First-principles data

crystal	theory	remark	valence offset (film less substrate) [eV]	conduction offset (film less substrate) [eV]	measured
P-3m1 Pr2O2Se(01-11) on P-43m Cu3NbSe4(100)	r2SCAN+rVV10 with HSE06 band edges	4f levels left out	0.000747	0.855	-
F$\bar{4}$3m CuBr (110)/Fd$\bar{3}$m Si (100), lattice match 4	r2SCAN+rVV10 with HSE06 band edges	-	-0.636	0.436	-
Fd-3m Ge(100) on P63/mmc BN(0001), fit 2	r2SCAN+rVV10 with HSE06 band edges	-	2.37	-2.47	-
R$\bar{3}$ CaSnF$_{6}$ (01$\bar{1}$2)/P6$_{3}$/mmc MoTe$_{2}$ (0001)	r2SCAN+rVV10 with HSE06 band edges	-	-6.31	0.450	-
I$\bar{4}$2d AgInSe$_{2}$ (101)/R$\bar{3}$ CaPdF$_{6}$ (01$\bar{1}$2)	r2SCAN+rVV10 with HSE06 band edges	-	3.46	-0.0942	-
Fm-3m MgO(100) on Fm-3m SrTe(100)	r2SCAN+rVV10 with HSE06 band edges	-	-2.35	2.14	-
Fm-3m CaS(100) on P4/nmm LaOF(100), fit 3	r2SCAN+rVV10 with HSE06 band edges	-	2.13	-0.871	-
Pnma YScO$_{3}$ (100)/F$\bar{4}$3m SiGe (110)	r2SCAN+rVV10 with HSE06 band edges	-	-3.70	1.60	-
F$\bar{4}$3m AlSb (110)/F$\bar{4}$3m InAs (110)	r2SCAN+rVV10 with HSE06 band edges	-	0.186	1.45	the interface of AlSb with InAs: conduction band offset 1.35 eV (AlSb's edge is the higher, InAs Gamma minimum to AlSb X minima); the interface of InAs with AlSb: valence band offset 0.11 eV (AlSb's edge is the higher, 300 K)
P$\bar{3}$m1 ZrS$_{2}$ (0001)/Fm$\bar{3}$m Rb$_{2}$SnCl$_{6}$ (111)	r2SCAN+rVV10 with HSE06 band edges	-	1.14	-0.960	-
Fm$\bar{3}$m MgSe (100)/Pm$\bar{3}$m Ca$_{3}$SnO (110)	r2SCAN+rVV10 with HSE06 band edges	-	-3.34	-1.04	-
R3m MoS$_{2}$ (0001)/P6$_{3}$/mmc MoSe$_{2}$ (0001), lattice match 2	r2SCAN+rVV10 with HSE06 band edges	-	-0.368	-0.359	-
P$\bar{3}$m1 MgCl$_{2}$ (0001)/R$\bar{3}$m GeSb$_{2}$Te$_{4}$ (0001), lattice match 2	r2SCAN+rVV10 with HSE06 band edges	-	-4.39	2.38	-
Pbam Bi$_{2}$Al$_{4}$O$_{9}$ (100)/P4$_{2}$/mnm SnO$_{2}$ (100), lattice match 2	r2SCAN+rVV10 with HSE06 band edges	-	2.33	3.33	-
P6$_{3}$mc GaN (0001)B/Fm$\bar{3}$m Li$_{2}$O (111), lattice match 2	r2SCAN+rVV10 with HSE06 band edges	-	0.400	-3.07	-
P6$_{3}$22 BaAl$_{2}$O$_{4}$ (0001)/F$\bar{4}$3m InSb (111)A	r2SCAN+rVV10 with HSE06 band edges	-	-4.14	1.40	-